| Formula | Case | Theory | Remark | Result |
|---|---|---|---|---|
| polar orthorhombic (Pca2_1) HfO$_2$, Si on 6.25% of cation sites, uncompensated O vacancies on 3.12% of O sites | no applied stress, random alloy modelled by one Hf$_{30}$Si$_2$O$_{62}$ SQS, single-domain, axis convention: 1 the longest axis, 3 parallel to P on the fluorite-referenced branch | r2SCAN | not checked against measurements | stiffness coefficient C11 342 GPa; stiffness coefficient C22 389 GPa; stiffness coefficient C33 377 GPa; stiffness coefficient C23 134 GPa; stiffness coefficient C13 100 GPa; stiffness coefficient C12 138 GPa |
| SiI$_3$N(C(CH$_3$)(NCH$_3$))(CH$_3$)* → Me-amd* + SiI$_3$* on Ni-terminated δ-Ni$_2$Si(100) (b < a < c) | Me-amd: N,N'-dimethylacetamidinate | RPBE//rev-vdW-DF2 | not checked against measurements; a lower, chelated state may have been missed | ΔE of reaction with adsorbates at infinite separation -1.62 eV |
| wurtzite GaN | K substituting for Ga ($\mathrm{K_{Ga}}$) | r²SCAN with HSE06 band edges + a polaron self-interaction correction | - | zero-phonon line for electron capture in charge state -1 1.43 eV; lattice reorganization energy λ (e⁻ capture, initial q = -1) 0.62 eV; mean phonon energy E$_{ph}$ for capture of an electron by the -1 charge state 57 meV; lower bound on the Huang–Rhys factor S for electron capture in charge state -1 11.0; classical nonradiative multiphonon (NMP) barrier for electron capture in charge state -1 0.26 eV; 300 K emission peak width (FWHM) for capture of a CBM electron by the -1 charge state 0.50 eV |
| palladium–iodine neutral-atom pair in isolation | pair energy minus the sum of the isolated-atom energies, lowest state found | scalar-relativistic LDA | not checked against measurements | interaction potential at an internuclear distance of 1.4 Å 42.44 eV; interaction potential at an internuclear distance of 1.5 Å 25.89 eV; interaction potential at an internuclear distance of 1.6 Å 15.19 eV; interaction potential at an internuclear distance of 1.8 Å 3.739 eV; interaction potential at an internuclear distance of 2 Å -0.950 eV; interaction potential at an internuclear distance of 2.2 Å -2.646 eV |
| (2×1) Si(100) with Cl on every dimer atom, one each | etch step (*Si)SiCl3 + *Si-Cl → *Si-*Si + SiCl4(g), where the two that stay were already bonded before the step (SiCl4 leaving, with a neighbour's Cl; once the site has reacted with 2 HCl), 1.18 nm² supercell | transition-state theory on HSE06-D3(BJ)//r²SCAN+rVV10 with a ωB97M-V cluster correction | r2SCAN+rVV10 missed its lab check on barriers; includes the strain of a crowded layer | log10 of the barrier-crossing rate constant in s⁻¹ at 25 °C -14.7; log10 of the barrier-crossing rate constant in s⁻¹ at 250 °C -2.5; log10 of the barrier-crossing rate constant in s⁻¹ at 600 °C 3.9 |
| amorphous InGaZnO$_4$ (a-InGaZnO$_4$) | O atom (bonded to 1 In, 1 Ga and 1 Zn; 3.63 Å from the defect) at interstitial H (charge +1; as a hydroxyl; nearest metals Ga at 2.4 Å, Zn at 2.6 Å, Ga at 2.6 Å, Ga at 3.1 Å and Zn at 3.1 Å) | r2SCAN | not checked against measurements; a learned potential made the glass; without the cell's charged background, about 0.2 eV higher per unit of positive charge; with the core hole its sign may differ | initial-state oxygen 1s core-electron binding energy minus its mean value in the film without defects 0.10 eV; change in the atom's initial-state O 1s binding energy on introducing the defect 0.07 eV |
| Si0.5Ge0.5(100)-(2×1), with one Cl on each dimer atom | recoil ejection of GeCl from the surface, kick 25° from the outward normal at a random open azimuth to the group GeCl as a whole, which has 2 Ge-Ge and 1 Ge-Si bonds to the surface and whose Ge lies 2.05 Å below the highest atom, 1.22 nm² cell at 0 K, one trajectory after a recoil of 7.157 eV | r²SCAN molecular dynamics | - | maximum pull-back force F$_{max}$(GeCl) 3.50 eV/Å; GeCl height relative to its initial position at maximum force 0.950 Å; polar ejection angle θ of GeCl at the moment of escape 40 °; in-plane translational energy of GeCl on leaving the surface 0.44 eV; kinetic energy of the GeCl group about its centre of mass as it comes free 0.12 eV; kinetic energy E$_k$ of the slab as the GeCl comes free of the surface 0.76 eV |
| amorphous Ga$_2$O$_3$ (a-Ga$_2$O$_3$) | O atom (bonded to 3 Ga at 1.81 to 1.94 Å) (the lower in coupling of 2 such), defect-free, melt-quenched sample 1 | r2SCAN | such values missed their lab check; a learned potential made the glass | ¹⁷O C_Q 4.50 MHz; asymmetry parameter η of the electric field gradient tensor 0.53 |
| C$_2$H$_2$O$_3$ dianion in water | singlet; ligand, in any protonation state: glycolate | B3LYP-D4/C-PCM with 12 explicit outer waters | - | mean number of hydrogen bonds accepted from the solute by outer-shell water molecules 0.0; avg. no. of H-bonds accepted from outer H₂O 7.3 |
| α-Al$_2$O$_3$(0001) (hydroxylated, bridging OH: 15.3 nm⁻²) | band of the O-H stretch of hydrogen-bonded OH bonded to two Al and Hf (2 modes per cell) at the reacting site after the step O-H* + HfI4 → O-HfI3* + HI, 1.4 nm² surface cell | rev-vdW-DF2 | the product may have lower forms | bond length averaged over the stretching bonds 1.000 Å |
| monoclinic HfO$_2$ | Ag substituting for Hf ($\mathrm{Ag_{Hf}}$), spin magnetic moments of 1 and 0 μB in charge states +2 and +1, respectively, metastable in charge state +1 | HISS | such values missed their lab check | vertical emission energy for radiative electron capture at charge state +2 4.52 eV |
| gas-phase GeF homolysis to Ge and F | - | CCSD(T)//ωB97X-D3(BJ) | not checked against measurements; an atom's spin-orbit lowering may be too small | bond dissociation energy at 0 K 5.23 eV |
| bare Mo(110) | O atom (in ClMoO2; bonded to Mo, and to 3 Mo of the surface; one of 2 alike) of reacted MoO2Cl2 (split into ClMo (on Mo), 2 × O (on Mo) and Cl (on Mo)), coverage 0.89 per nm² | PBEsol ΔSCF on r²SCAN+rVV10 geometries | its lab check passed, but had no case like this; other products may be lower | O 1s core-level binding energy (CLBE, Fermi-level reference, aligned to one measured peak) 530.83 eV |
| H scission step AlH$_2$(N(CH$_3$)$_3$)* → AlH(N(CH$_3$)$_3$)* + H* on the (0001) facet of Co | - | harmonic transition-state theory on optB88-vdW//rev-vdW-DF2 | the same calculation in rev-vdW-DF2 missed its lab check on barriers | lg(k$_{fwd}$/s⁻¹) at 200 °C 13.0; lg(k$_{fwd}$/s⁻¹) at 300 °C 13.1; lg(k$_{fwd}$/s⁻¹) at 400 °C 13.1; log10 of the backward rate constant in site⁻¹ s⁻¹ at 300 °C and unit coverages 12.2 |
| (N$_2$)_i in amorphous In–Ga–Zn–O (In:Ga:Zn = 4:1:1) | site next to a void, relaxing at q = 0 to an N$_2$ molecule with no N–metal bonds, Fermi level at the CBM, referenced to gas-phase N$_2$ | HSE06 | a learned potential made the glass; not checked against measurements; without dispersion; one site in one model | formation energy at charge 0 1.85 eV |
| SiF$_3$(a) → SiF$_2$(a) + F(a) on the Si-terminated (111) face of NiSi$_2$ | - | rev-vdW-DF2 | - | length of the breaking Si-F bond in the transition state 1.84 Å; imaginary frequency of the transition state (magnitude, rigid slab) 66 cm^-1; transition-state net Bader charge of the adsorbate -0.39 e; zero-point vibrational energy correction to the forward reaction barrier -0.03 eV |
| Ru(0001) (clean surface) | reaction Ru(tmm)(CO)3 → C7H5O3Ru* + H* (by C-H scission; Ru(tmm)(CO)3 = tricarbonyl(trimethylenemethane)ruthenium) at a full inhibitor layer of benzaldehyde (bound by benzaldehyde → C7H5O* + ½ H2; 2.5 per nm²), 1.57 nm² supercell, gas pressure 10 Pa | transition-state theory on optB88-vdW//r²SCAN+rVV10 | not checked against measurements; the inhibitors move aside, over an unknown barrier; with estimated vibrations | log10 of the first-order rate constant for reaction of the adsorbed species, in s⁻¹, at 250 °C -9.1 |
| solid C12H32N4Si (SMILES CC(C)N[Si](NC(C)C)(NC(C)C)NC(C)C) | molecular crystal, space group C2, 1 formula unit per primitive cell | r²SCAN+rVV10//rev-vdW-DF2 | the same calculation in rev-vdW-DF2 missed its lab check on differences between like compounds; melting and decomposition are ignored | log₁₀[p$_{vap}$(25 °C)/Pa] -4.8; log₁₀[p$_{vap}$(75 °C)/Pa] -1.5; log₁₀[p$_{vap}$(125 °C)/Pa] 1.0; log₁₀[p$_{vap}$(175 °C)/Pa] 3.0; sublimation temperature at 1 Torr vapor pressure 425 K |
| an intermediate of the gas-phase ligand exchange NbF5 + Al(CH3)3 → Nb(CH3)F4 + Al(CH3)2F | singlet, with both the old and the new bonds | ωB97M-V//ωB97X-D3(BJ) | not checked against measurements | relative enthalpy ΔH at 298 K (isolated reactants taken as zero) -103.4 kJ mol⁻¹ |
| β-Si$_3$N$_4$ | complex of P substituting for Si and C substituting for N ($\mathrm{P_{Si}}$–$\mathrm{C_{N}}$), charge +1, spin 1/2, on the N site with 3 Si at a mean 1.73 Å, about Cs symmetry, nucleus: N with 3 Si at 1.73 Å, 2.88 Å from the atom with the most spin, mean of 2 alike | HSE06 | - | ¹⁴N isotropic hyperfine coupling constant 1.27 MHz; ¹⁴N anisotropic hyperfine constant b (A∥ = a + 2b) 0.80 MHz; quadrupolar coupling constant C$_Q$ for nitrogen-14 -2.26 MHz; η$_Q$ 0.13; Voronoi spin population of the atom 0.011 electrons; l = 0 projected spin population in the atom's PAW sphere 0.001 electrons |
| gaseous bis(cyclopentadienyl)dimethylzirconium (ZrCp2Me2) | C atom (bonded to H, 2 C and Zr; one of 10 alike), isolated gas-phase molecule | HSE06 ΔSCF on r²SCAN+rVV10 geometries | its lab check passed, but lacked some of these elements | C 1s binding energy (referenced to the vacuum level, calibrated to one measured line) 290.18 eV; XPS chemical shift of C 1s vs. C bonded to 4 H in CH$_4$(g) -0.66 eV |
| tetragonal (P42/nmc) Hf0.5Zr0.5O2 with La on 6.25% of the cation sites and compensating vacancies on 1.56% of the O sites | clamped to the polar phase's (111) plane at +2% biaxial strain, in its own lowest orientation, one quasi-random Hf15Zr15La2O63 cell | r²SCAN+rVV10 | the tetragonal cell is distorted, and is tetragonal only on average | effective coordination number of lanthanum 7.1; average bond length l$_{av}$ of La 2.419 Å; effective coordination number of hafnium 6.4; average bond length l$_{av}$ of Hf 2.129 Å; effective coordination number of zirconium 6.3; average bond length l$_{av}$ of Zr 2.141 Å |
| gas-phase dissociation Rh(OMe)2 → Rh(OMe) + OCH3 | - | ωB97M-V//ωB97X-D3(BJ) | not checked against measurements; unsure, as CCSD(T) disagrees | bond dissociation energy at 0 K 2.90 eV |
| gaseous WS | name: tungsten monosulfide | binary-encounter-Bethe (BEB) theory on Hartree-Fock orbitals with an ωB97M-V threshold | not checked against measurements; its ionization threshold is unsure; Hartree-Fock's electronic state may differ from DFT's; a ground state's spin is unsure | total electron-impact ionization cross section at 8 eV 0.0798 Å²; total electron-impact ionization cross section at 10 eV 0.538 Å²; total electron-impact ionization cross section at 12 eV 1.24 Å²; total electron-impact ionization cross section at 15 eV 2.97 Å²; total electron-impact ionization cross section at 20 eV 5.22 Å²; total electron-impact ionization cross section at 30 eV 7.62 Å² |